compound & symmetry & case & method & remark & result \\
\hline
gaseous WF5(NEtMe) & - & name: (ethylmethylamido)pentafluorotungsten & ωB97M-V//ωB97X-D3(BJ) & not checked against measurements & vertical ionization energy 10.03 eV; vertical EA 2.30 eV; adiabatic electron affinity (AEA) 2.69 eV; VDE of the anion 3.12 eV \\
zinc-blende BP & F-43m & Na on B's site & r²SCAN with HSE06 band edges & not converged with the cell's size; such peaks were too low in GaN & PL peak position for radiative electron capture by the +1 charge state 1.20 eV \\
one Cl atom filling a single W vacancy 3.1 Å beneath the Si-terminated (112) facet of tetragonal-phase WSi$_2$ & - & Cl moves off-site on relaxation & rev-vdW-DF2 & - & signed vertical distance of Cl above the clean slab's top atoms -2.70 Å; Δr(Cl) relative to the lattice site 0.98 Å; r(Cl–nearest Si) 2.34 Å; q$_{Bader}$(Cl) -0.92 e; maximum host-atom displacement 0.74 Å \\
amorphous ternary oxide containing gallium and zinc in a mole ratio of 2 to 1 & - & O atom (bonded to 4 Ga; 3.43 Å from the defect) at an O vacancy holding one H (charge +1; as H on metal; the missing O was bonded to 3 Ga; nearest metals Ga at 1.8 Å, Ga at 2.0 Å, Ga at 2.3 Å, Zn at 3.2 Å and Ga at 3.3 Å) & DFT-r2SCAN & not checked against measurements; a learned potential made the glass; without the cell's charged background, about 0.2 eV higher per unit of positive charge; with the core hole its sign may differ & initial-state O 1s core-level shift (CLS) from the mean O binding energy in the defect-free film 0.78 eV; O 1s binding energy shift without final-state effects, relative to the same atom in the absence of the defect 0.29 eV \\
addition of H$_2$O to [WOF$_5$]⁻ with loss of H⁺ to form [WOF$_5$(OH)]²⁻ in aqueous media & - & - & ωB97M-V/C-PCM//B3LYP-D4 with no outer waters and a literature proton hydration energy & the same calculation in ωB97M-V/SMD missed its lab check & ionisation constant pKa at 25 °C 12.2 \\
reaction Mo(NH3)(Cp)* → Mo(NH3)* + (Cp)* on Mo/N-terminated β-Mo2N(001) & - & - & r²SCAN+rVV10//rev-vdW-DF2 & the same calculation in rev-vdW-DF2 missed its lab check; DFT didn't follow the whole path & E$_{TS}$ − E$_{IS}$, with the adsorbed reactant as initial state 0.95 eV \\
alpha-cobalt metal & - & He in an interstitial position, in the energetically most favorable arrangement on its migration route & RPBE & a rival form or path lies close; this method missed its lab check & algebraically smallest eigenvalue of P$_{ij}$, the elastic dipole tensor (positive if the crystal expands) 7.8 eV; intermediate eigenvalue of the elastic dipole tensor (positive for lattice expansion) 10.9 eV; P$_1$ (elastic dipole principal values ordered P$_1$ ≥ P$_2$ ≥ P$_3$, positive for dilatation of the crystal) 10.9 eV \\
Al/Cu-terminated C2/m CuAl(100) with a flat, clean surface & - & primitive surface cell, cell with β = 125° & DFT-r2SCAN & - & outermost interlayer spacing change (+ expansion, − contraction) -13.2 % \\